neutral Sn atom interacting with a neutral Ta atom in vacuum, state: lowest found, energy reference: free atoms | scalar-relativistic r2SCAN (remark: not checked against measurements; lacks spin-orbit coupling, which matters here) | E_int at R = 1.8 Å 8.155 eV | E_int at R = 2 Å 1.778 eV | E_int at R = 2.2 Å -1.010 eV | E_int at R = 2.4 Å -2.187 eV
neutral Ag atom interacting with a neutral I atom in vacuum, state: lowest found, energy reference: free atoms | scalar-relativistic PBE0 (remark: not checked against measurements) | E_int at R = 0.35 Å 9217.7 eV | E_int at R = 0.4 Å 6404.3 eV | E_int at R = 0.45 Å 4648.0 eV | E_int at R = 0.5 Å 3455.1 eV | E_int at R = 0.6 Å 1961.0 eV | E_int at R = 0.7 Å 1138.2 eV
neutral P atom interacting with a neutral Sc atom in vacuum, state: lowest found, energy reference: free atoms | scalar-relativistic CCSD(T) (remark: not checked against measurements) | E_int at R = 0.5 Å 720.9 eV | E_int at R = 0.6 Å 436.1 eV | E_int at R = 0.7 Å 286.3 eV | E_int at R = 0.8 Å 189.2 eV | E_int at R = 0.9 Å 120.8 eV | E_int at R = 1 Å 76.05 eV
neutral Ar atom interacting with a neutral Te atom in vacuum, state: lowest found, energy reference: free atoms | scalar-relativistic CCSD(T) (remark: not checked against measurements) | E_int at R = 1.5 Å 25.39 eV | E_int at R = 1.6 Å 17.20 eV | E_int at R = 1.8 Å 8.027 eV | E_int at R = 2 Å 3.947 eV | E_int at R = 2.2 Å 2.171 eV | E_int at R = 2.4 Å 1.432 eV
neutral He atom interacting with a neutral Cs atom in vacuum, state: lowest found, energy reference: free atoms | scalar-relativistic CCSD(T) (remark: not checked against measurements) | E_int at R = 2.8 Å 0.164 eV | E_int at R = 3 Å 0.118 eV | E_int at R = 3.25 Å 0.084 eV | E_int at R = 3.5 Å 0.062 eV
isolated neutral V–V atom pair, state: lowest found, energy reference: free atoms | scalar-relativistic CCSD(T) (remark: not checked against measurements) | E_int at R = 0.6 Å 527.3 eV | E_int at R = 0.7 Å 281.2 eV | E_int at R = 0.8 Å 156.2 eV | E_int at R = 0.9 Å 89.01 eV | E_int at R = 1 Å 51.15 eV | E_int at R = 1.1 Å 28.41 eV
neutral Li atom interacting with a neutral Br atom in vacuum, state: lowest found, energy reference: free atoms | scalar-relativistic ωB97M-V (remark: not checked against measurements) | E_int at R = 1.4 Å 2.554 eV | E_int at R = 1.5 Å 0.078 eV | E_int at R = 1.6 Å -1.623 eV | E_int at R = 1.8 Å -3.505 eV
neutral Br atom interacting with a neutral Sr atom in vacuum, state: lowest found, energy reference: free atoms | scalar-relativistic CCSD(T) (remark: not checked against measurements) | E_int at R = 0.8 Å 413.5 eV | E_int at R = 0.9 Å 271.6 eV | E_int at R = 1 Å 183.1 eV | E_int at R = 1.1 Å 124.7 eV | E_int at R = 1.2 Å 86.03 eV | E_int at R = 1.3 Å 60.12 eV
neutral Be atom interacting with a neutral B atom in vacuum, state: lowest found, energy reference: free atoms | scalar-relativistic PBE0 (remark: not checked against measurements) | E_int at R = 0.6 Å 46.98 eV | E_int at R = 0.7 Å 31.81 eV | E_int at R = 0.8 Å 22.28 eV | E_int at R = 0.9 Å 15.46 eV | E_int at R = 1 Å 10.40 eV | E_int at R = 1.1 Å 6.579 eV
an isolated pair of neutral Be and Rb atoms, lowest electronic state found, relative to the separate atoms | scalar-relativistic MP2 (remark: not checked against measurements) | E_int at R = 1.4 Å 11.10 eV | E_int at R = 1.5 Å 8.369 eV | E_int at R = 1.6 Å 6.548 eV | E_int at R = 1.8 Å 4.308 eV | E_int at R = 2 Å 2.863 eV | E_int at R = 2.2 Å 1.876 eV
neutral Zn atom interacting with a neutral Br atom in vacuum, state: lowest found, energy reference: free atoms | scalar-relativistic PBE0 (remark: not checked against measurements) | E_int at R = 0.25 Å 10652.0 eV | E_int at R = 0.3 Å 6985.8 eV | E_int at R = 0.35 Å 4616.4 eV | E_int at R = 0.4 Å 3192.0 eV | E_int at R = 0.45 Å 2294.7 eV | E_int at R = 0.5 Å 1672.1 eV
neutral Ge atom interacting with a neutral Pb atom in vacuum, state: lowest found, energy reference: free atoms | scalar-relativistic PBE0 (remark: not checked against measurements) | E_int at R = 0.8 Å 578.7 eV | E_int at R = 0.9 Å 354.7 eV | E_int at R = 1 Å 218.6 eV
neutral Ne atom interacting with a neutral Hg atom in vacuum, state: lowest found, energy reference: free atoms | scalar-relativistic ωB97M-V (remark: not checked against measurements) | E_int at R = 0.6 Å 682.8 eV | E_int at R = 0.7 Å 402.1 eV | E_int at R = 0.8 Å 247.2 eV | E_int at R = 0.9 Å 156.8 eV | E_int at R = 1 Å 102.0 eV | E_int at R = 1.1 Å 67.00 eV
neutral Al atom interacting with a neutral Ni atom in vacuum, state: lowest found, energy reference: free atoms | scalar-relativistic MP2 (remark: not checked against measurements; far from CCSD(T), as second order isn't enough) | E_int at R = 1.3 Å 9.368 eV | E_int at R = 1.4 Å 4.692 eV | E_int at R = 1.5 Å 0.848 eV | E_int at R = 1.6 Å -1.525 eV | E_int at R = 1.8 Å -4.058 eV | E_int at R = 2 Å -4.859 eV
neutral Kr atom interacting with a neutral Bi atom in vacuum, state: lowest found, energy reference: free atoms | scalar-relativistic LDA (remark: not checked against measurements; lacks spin-orbit coupling, which matters here) | E_int at R = 3 Å 0.263 eV | E_int at R = 3.25 Å 0.055 eV | E_int at R = 3.5 Å -0.027 eV | E_int at R = 3.75 Å -0.051 eV
neutral Si atom interacting with a neutral S atom in vacuum, state: lowest found, energy reference: free atoms | scalar-relativistic LDA (remark: not checked against measurements) | E_int at R = 1.5 Å -1.550 eV | E_int at R = 1.6 Å -4.478 eV
neutral Li atom interacting with a neutral Be atom in vacuum, state: lowest found, energy reference: free atoms | scalar-relativistic ωB97M-V (remark: not checked against measurements) | E_int at R = 0.25 Å 261.5 eV | E_int at R = 0.3 Å 185.7 eV | E_int at R = 0.35 Å 134.8 eV | E_int at R = 0.4 Å 99.24 eV | E_int at R = 0.45 Å 74.17 eV | E_int at R = 0.5 Å 56.29 eV
neutral Mg atom interacting with a neutral Co atom in vacuum, state: lowest found, energy reference: free atoms | scalar-relativistic ωB97M-V (remark: not checked against measurements) | E_int at R = 1 Å 53.40 eV | E_int at R = 1.1 Å 33.75 eV | E_int at R = 1.2 Å 22.05 eV | E_int at R = 1.3 Å 14.90 eV | E_int at R = 1.4 Å 10.30 eV | E_int at R = 1.5 Å 7.132 eV
an isolated pair of neutral In and Sb atoms, lowest electronic state found, relative to the separate atoms | scalar-relativistic r2SCAN (remark: not checked against measurements) | E_int at R = 2.4 Å -1.102 eV | E_int at R = 2.6 Å -1.530 eV
an isolated pair of neutral P and Ga atoms, lowest electronic state found, relative to the separate atoms | scalar-relativistic r2SCAN (remark: not checked against measurements) | E_int at R = 1.8 Å -0.348 eV | E_int at R = 2 Å -1.821 eV
neutral Co atom interacting with a neutral Sb atom in vacuum, state: lowest found, energy reference: free atoms | scalar-relativistic MP2 (remark: not checked against measurements; less sure, as one determinant describes the pair poorly) | E_int at R = 1.2 Å 61.82 eV
isolated neutral Xe–Xe atom pair, state: lowest found, energy reference: free atoms | scalar-relativistic Hartree-Fock (remark: the same calculation in r2SCAN missed its lab check on noble gases' repulsion below 80 eV) | E_int at R = 3.75 Å 0.160 eV | E_int at R = 4 Å 0.076 eV
neutral Ge atom interacting with a neutral La atom in vacuum, state: lowest found, energy reference: free atoms | scalar-relativistic MP2 (remark: not checked against measurements) | E_int at R = 2 Å 0.625 eV | E_int at R = 2.2 Å -1.706 eV | E_int at R = 2.4 Å -2.235 eV
an isolated pair of neutral Rb and Pd atoms, lowest electronic state found, relative to the separate atoms | scalar-relativistic Hartree-Fock (remark: not checked against measurements) | E_int at R = 0.3 Å 10252.6 eV | E_int at R = 0.35 Å 6945.7 eV | E_int at R = 0.4 Å 4942.7 eV | E_int at R = 0.45 Å 3476.3 eV | E_int at R = 0.5 Å 2496.8 eV | E_int at R = 0.6 Å 1402.5 eV